[r2SCAN with HSE06 band edges] zincblende zinc sulfide, As_Zn center: zero-phonon transition energy for hole capture by the q = 0 defect = 1.96 eV, lattice reorganization energy λ (h⁺ capture, initial q = 0) = 0.82 eV, mean energy of the phonons coupled to hole capture by a centre of charge 0 = 18 meV, Huang–Rhys factor S (lower bound, hole capture, q = 0) = 45.3, classical activation energy for non-radiative capture of a hole by the defect with charge 0 = 0.39 eV, emission FWHM at 300 K for hole capture in charge state 0 = 0.50 eV